Calculated properties

A Co-on-Si antisite in CoSi2 (Fm-3m, no. 225) was studied in r2SCAN + dilute-defect thermodynamics (remark: not checked against measurements), where its Arrhenius formation energy at 300 °C at exact stoichiometry equals 2.27 eV, its apparent defect formation energy at 300 °C, 0.2 at.% excess Co equals 1.33 eV and its apparent defect formation energy at 300 °C, 0.2 at.% excess Si equals 2.84 eV.
A Ti-on-Al antisite in Al2Ti (Cmmm, no. 65) (Wyckoff multiplicity 4, site symmetry m2m, a < b) was studied in r2SCAN + dilute-defect thermodynamics (remark: not checked against measurements; uses lower magnetic states in which it wasn't relaxed), where its Arrhenius formation energy at 300 °C at exact stoichiometry equals 1.48 eV, its apparent defect formation energy at 300 °C, 0.2 at.% excess Al equals 2.65 eV and its apparent defect formation energy at 300 °C, 0.2 at.% excess Ti equals 0.32 eV.
Interstitial Al in Pt2Al3 (P-3m1) (in an open site, not as a dumbbell, lowest such form found) was studied in r2SCAN + dilute-defect thermodynamics (remark: not checked against measurements), where its Arrhenius formation energy at 300 °C at exact stoichiometry equals 1.48 eV, its apparent defect formation energy at 300 °C, 0.2 at.% excess Al equals 0.74 eV and its apparent defect formation energy at 300 °C, 0.2 at.% excess Pt equals 2.46 eV.
A Lu interstitial in Al3Lu (Pm-3m, no. 221) (non-split, open-site interstitial, lowest E_f of those found) was studied in PBEsol + dilute-defect thermodynamics (remark: not checked against measurements), where its Arrhenius formation energy at 300 °C at exact stoichiometry equals 3.81 eV, its apparent defect formation energy at 300 °C, 0.2 at.% excess Al equals 5.00 eV and its apparent defect formation energy at 300 °C, 0.2 at.% excess Lu equals 2.25 eV.
A Mo-on-Si antisite in Mo5Si3 (I4/mcm, no. 140) (site of multiplicity 4 and symmetry 422) was studied in RPBE + dilute-defect thermodynamics (remark: not checked against measurements), where its Arrhenius formation energy at 300 °C at exact stoichiometry equals 1.88 eV, its apparent defect formation energy at 300 °C, 0.2 at.% excess Mo equals 0.87 eV and its apparent defect formation energy at 300 °C, 0.2 at.% excess Si equals 3.46 eV.
A Ca vacancy defect in Al4Ca (I4/mmm, no. 139) was studied in r2SCAN + dilute-defect thermodynamics (remark: this method missed its lab check on diffusion in compounds), where its Arrhenius formation energy at 300 °C at exact stoichiometry equals 0.64 eV, its apparent defect formation energy at 300 °C, 0.2 at.% excess Al equals -0.13 eV and its apparent defect formation energy at 300 °C, 0.2 at.% excess Ca equals 2.91 eV.
Within RPBE + dilute-defect thermodynamics, interstitial Al in Al2La (Fd-3m) (in an open site, not as a dumbbell, lowest such form found) (remark: not checked against measurements) is found to have an Arrhenius formation energy at 300 °C at exact stoichiometry of 2.84 eV, an apparent defect formation energy at 300 °C, 0.2 at.% excess Al of 2.32 eV and an apparent defect formation energy at 300 °C, 0.2 at.% excess La of 3.42 eV.
Within RPBE + dilute-defect thermodynamics, a Lu-on-Al antisite in Al2Lu (Fd-3m, no. 227) (remark: not checked against measurements) is found to have an Arrhenius formation energy at 300 °C at exact stoichiometry of 1.46 eV, an apparent defect formation energy at 300 °C, 0.2 at.% excess Al of 2.91 eV and an apparent defect formation energy at 300 °C, 0.2 at.% excess Lu of 0.00 eV.
Interstitial La in LaSi2 (I41/amd) (in an open site, not as a dumbbell, lowest such form found) was studied in RPBE + dilute-defect thermodynamics (remark: not checked against measurements), where its Arrhenius formation energy at 300 °C at exact stoichiometry equals 7.37 eV, its apparent defect formation energy at 300 °C, 0.2 at.% excess La equals 5.93 eV and its apparent defect formation energy at 300 °C, 0.2 at.% excess Si equals 8.14 eV.
Within r2SCAN + dilute-defect thermodynamics, Si vacancy in TiSi (Pnma) (remark: this method missed its lab check on diffusion in compounds; uses lower magnetic states in which it wasn't relaxed) is found to have an Arrhenius formation energy at 300 °C at exact stoichiometry of 2.31 eV, an apparent defect formation energy at 300 °C, 0.2 at.% excess Si of 4.16 eV and an apparent defect formation energy at 300 °C, 0.2 at.% excess Ti of 0.63 eV.
Ta on Si's site in TaSi2 (P6222) was studied in r2SCAN + dilute-defect thermodynamics (remark: not checked against measurements), where its Arrhenius formation energy at 300 °C at exact stoichiometry equals 3.39 eV, its apparent defect formation energy at 300 °C, 0.2 at.% excess Si equals 6.39 eV and its apparent defect formation energy at 300 °C, 0.2 at.% excess Ta equals 0.00 eV.
Within RPBE + dilute-defect thermodynamics, a Mo interstitial in Mo3Si (Pm-3n, no. 223) (non-split, open-site interstitial, lowest E_f of those found) (remark: not checked against measurements) is found to have an Arrhenius formation energy at 300 °C at exact stoichiometry of 7.24 eV, an apparent defect formation energy at 300 °C, 0.2 at.% excess Mo of 6.81 eV and an apparent defect formation energy at 300 °C, 0.2 at.% excess Si of 7.66 eV.
Mo_Al–Al_i complex in Al5Mo (R-3c, no. 167) (most stable configuration found) was studied in r2SCAN + dilute-defect thermodynamics (remark: not checked against measurements), where its Arrhenius formation energy at 300 °C at exact stoichiometry equals 6.47 eV, its apparent defect formation energy at 300 °C, 0.2 at.% excess Al equals 7.25 eV and its apparent defect formation energy at 300 °C, 0.2 at.% excess Mo equals 4.48 eV.
A Si vacancy defect in HfSi (Pnma, no. 62) was studied in PBEsol + dilute-defect thermodynamics (remark: the same calculation in r2SCAN missed its lab check on diffusion in compounds), where its Arrhenius formation energy at 300 °C at exact stoichiometry equals 2.34 eV, its apparent defect formation energy at 300 °C, 0.2 at.% excess Hf equals 0.00 eV and its apparent defect formation energy at 300 °C, 0.2 at.% excess Si equals 3.85 eV.
Within PBEsol + dilute-defect thermodynamics, a Si interstitial in CaSi2 (R-3m, no. 166) (Si-Si split interstitial at an Si site, axis close to ⟨010⟩) (remark: not checked against measurements) is found to have an Arrhenius formation energy at 300 °C at exact stoichiometry of 1.78 eV, an apparent defect formation energy at 300 °C, 0.2 at.% excess Ca of 2.86 eV and an apparent defect formation energy at 300 °C, 0.2 at.% excess Si of 1.36 eV.
A Re interstitial in Re2Al (I4/mmm, no. 139) (non-split, open-site interstitial, lowest E_f of those found) was studied in RPBE + dilute-defect thermodynamics (remark: not checked against measurements), where its Arrhenius formation energy at 300 °C at exact stoichiometry equals 7.65 eV, its apparent defect formation energy at 300 °C, 0.2 at.% excess Al equals 8.09 eV and its apparent defect formation energy at 300 °C, 0.2 at.% excess Re equals 7.21 eV.